With PBE0, we obtain for ZrSn2PtSe8 in No. 12 (strained +3% in shear between [001] and [010]) a theoretical band-gap energy of 1.38 eV.
Calculations on rock-salt SiC in Fm-3m with DFT (PBE) yield a heat of formation of 0.51 eV per atom. Experimentally, SiC (phase not stated) has a formation enthalpy of -65.3 kJ/mol (298 K).